Calculated properties

Crystal	Functional	W_sep [J/m^2]	Shortest interatomic distance across the interface [Å]	Dipole-induced potential shift at the interface [eV]
Aea2 Si2CN4(100) on Fm-3m BaTe(100)	r2SCAN+rVV10	0.524	2.64	1.05